Task: estimate the r²SCAN molecular dynamics result for one impact of a neutral 50 eV Ar atom on Si0.5Ge0.5(100)-2×1 passivated with one chlorine atom per dimer atom (angle of incidence 55° (normal = 0°), 1.64 Å from Cl 2.0 Å above the top and 1.44 Å from Cl 1.9 Å above the top, 0 K, depth below the topmost host atom, negative for positions above it) (remark: one trajectory, not a mean).
Answer: kinetic energy of the slab (at 106.4 fs) 14.53 eV, kinetic energy of the slab (at 149 fs) 7.53 eV and kinetic energy of the slab (at 485 fs) 7.51 eV

Task: estimate the r²SCAN molecular dynamics result for one impact of a neutral 25 eV Ar atom on bare (100)-oriented TiN surface (incident normally, aim point 0.1 Å from the uppermost atom, N, path passing top-level N at 0.10 Å and Ti 2.2 Å below the top at 0.10 Å, slab at 0 K, depth is distance below the host's highest atom, negative above it) (remark: one trajectory, not a mean).
Answer: kinetic energy of the slab (at 180.1 fs) 7.56 eV and kinetic energy of the slab (at 221.4 fs) 6.56 eV

Q: What does r²SCAN molecular dynamics give for one impact of a neutral 25 eV Cl atom on rearranged amorphous Si3N4 with F and NH (0° incidence, line of flight 1.77 Å from H located 0.7 Å above the top and 1.30 Å from N located at the top, surface temperature 0 K, depths relative to the host's highest atom, below positive) (remark: one trajectory, not a mean; a learned potential made the glass)?
A: The kinetic energy of the slab (at 46.8 fs) is 11.06 eV, the kinetic energy of the slab (at 96.7 fs) is 7.59 eV, the kinetic energy of the slab (at 170 fs) is 9.67 eV, the kinetic energy of the slab (at 250.4 fs) is 8.32 eV and the kinetic energy of the slab (at 331.2 fs) is 8.90 eV.

Q: What does r²SCAN molecular dynamics give for one impact of a neutral 25 eV Ar atom on α-cristobalite SiO2 (101) with 4.9 Q3 silanols/nm², after 4.9 HCl/nm² was added (0° incidence, line of flight 1.69 Å from H located 0.7 Å above the top and 1.79 Å from O located at the top, surface temperature 0 K, depths relative to the host's highest atom, below positive) (remark: one trajectory, not a mean)?
A: The kinetic energy of the slab (at 317.8 fs) is 4.92 eV and the kinetic energy of the slab (at 522.2 fs) is 2.61 eV.

Task: estimate the r²SCAN molecular dynamics result for one impact of a neutral 50 eV Ar atom on GaN(0001), with three Cl for every four top Ga atoms (incident along the normal, on a line that passes 1.65 Å from Cl 1.8 Å above the top and 1.91 Å from Cl 1.8 Å above the top, slab at 0 K, depths below the host's highest atom, negative above it) (remark: the total energy wasn't well conserved; one trajectory, not a mean).
Answer: kinetic energy of the slab (at 664.4 fs) 7.84 eV

Q: What does r²SCAN molecular dynamics give for one impact of a neutral 25 eV Ar atom on pristine monoclinic ZrO2(-111) (normal incidence, aimed 0.1 Å from the highest Zr atom, on a line passing 1.71 Å from O at the top and 0.10 Å from Zr 0.9 Å below the top, slab at 0 K, depth measured below the host's highest atom, negative above it) (remark: one trajectory, not a mean)?
A: The kinetic energy of the slab (at 1.2 fs) is 0.00 eV, the kinetic energy of the slab (at 7.1 fs) is 0.00 eV, the kinetic energy of the slab (at 13 fs) is 0.00 eV, the kinetic energy of the slab (at 18.9 fs) is 0.03 eV, the kinetic energy of the slab (at 24.9 fs) is 0.43 eV and the kinetic energy of the slab (at 30.2 fs) is 4.72 eV.

Q: What does r²SCAN molecular dynamics give for one impact of a neutral 25 eV Br atom on (2×1)-reconstructed silicon (100) surface with one bromine atom bonded to each dimer atom (θ = 0°, impact point 0.1 Å from the uppermost Si atom, impact parameter 0.77 Å to an Br at +2.1 Å and 0.10 Å to an Si at 0 Å relative to the top, Ts = 0 K, depth positive below the highest host atom, negative above) (remark: one trajectory, not a mean)?
A: The kinetic energy of the slab (at 47.8 fs) is 15.28 eV, the kinetic energy of the slab (at 63.9 fs) is 16.65 eV, the kinetic energy of the slab (at 160.2 fs) is 9.11 eV, the kinetic energy of the slab (at 285.5 fs) is 9.38 eV, the kinetic energy of the slab (at 369.5 fs) is 6.86 eV and the kinetic energy of the slab (at 495.2 fs) is 6.22 eV.

Task: estimate the r²SCAN molecular dynamics result for one impact of a neutral 25 eV Ar atom on unpassivated a-Al2O3 (target at 0 K, bombarded at normal incidence, line of incidence 0.83 Å from O (1.5 Å below the surface) and 1.21 Å from Al (1.9 Å below), depth zero at the highest host atom, negative on the vacuum side) (remark: one trajectory, not a mean; a learned potential made the glass).
Answer: kinetic energy of the slab (at 1.2 fs) 0.00 eV, kinetic energy of the slab (at 7.1 fs) 0.00 eV, kinetic energy of the slab (at 13.1 fs) 0.07 eV, kinetic energy of the slab (at 19.7 fs) 2.31 eV, kinetic energy of the slab (at 21.2 fs) 3.70 eV and kinetic energy of the slab (at 30.4 fs) 9.22 eV

Q: What does r²SCAN molecular dynamics give for one impact of a neutral 25 eV Ar atom on hydroxylated monoclinic HfO2(-111), with 2.3 terminal OH, 2.3 bridging OH and 2.3 H2O per nm² (incident along the normal, on a line that passes 1.16 Å from H 0.2 Å above the top and 1.18 Å from O 0.3 Å below the top, slab at 0 K, depths below the host's highest atom, negative above it) (remark: the total energy wasn't well conserved; one trajectory, not a mean)?
A: The kinetic energy of the slab (at 42.1 fs) is 5.10 eV, the kinetic energy of the slab (at 51.6 fs) is 7.23 eV, the kinetic energy of the slab (at 59.4 fs) is 7.19 eV, the kinetic energy of the slab (at 71.3 fs) is 6.78 eV, the kinetic energy of the slab (at 97.1 fs) is 7.35 eV and the kinetic energy of the slab (at 107.7 fs) is 6.59 eV.

Q: What does r²SCAN molecular dynamics give for one impact of a neutral 5 eV Cl atom on unsupported ML h-BN (impinging along the normal, aimed 0.1 Å from the highest B, with the line 0.10 Å from an B atom and 1.38 Å from an N atom at the top, surface at 0 K, depths below the host's highest atom (above it negative)) (remark: one trajectory, not a mean)?
A: The kinetic energy of the slab (at 118.5 fs) is 2.07 eV, the kinetic energy of the slab (at 160.4 fs) is 2.42 eV and the kinetic energy of the slab (at 202.4 fs) is 2.73 eV.

Q: What does r²SCAN molecular dynamics give for one impact of a neutral 25 eV Ne atom on clean (110)-oriented molybdenum surface (θ = 0° from the surface normal, impact parameter b = 0.87 Å (Mo, top layer) and 0.84 Å (Mo, depth 2.1 Å), T_slab = 0 K, depth = 0 at the topmost host atom, negative above) (remark: one trajectory, not a mean)?
A: The kinetic energy of the slab (at 0.8 fs) is 0.00 eV, the kinetic energy of the slab (at 5 fs) is 0.00 eV, the kinetic energy of the slab (at 9.3 fs) is 0.00 eV, the kinetic energy of the slab (at 13.5 fs) is 0.01 eV, the kinetic energy of the slab (at 19.6 fs) is 2.00 eV and the kinetic energy of the slab (at 27 fs) is 7.16 eV.

Task: estimate the r²SCAN molecular dynamics result for one impact of a neutral 50 eV Ar atom on bare MgO(100) (incident along the normal, aimed at a point 0.1 Å from the highest Mg atom, on a line that passes 0.10 Å from Mg at the top and 0.09 Å from O 2.1 Å below the top, slab at 0 K, depths below the host's highest atom, negative above it) (remark: one trajectory, not a mean).
Answer: kinetic energy of the slab (at 242.7 fs) 14.51 eV and kinetic energy of the slab (at 325.7 fs) 11.92 eV